Simulation summary

| crystal | symmetry | system | functional | atomic volume [Å³/atom] |
|---|---|---|---|---|
| La₂PbI₂ | #166 | (001) in-plane biaxial strain of +1% | vdW-DF3-opt1 | 40 |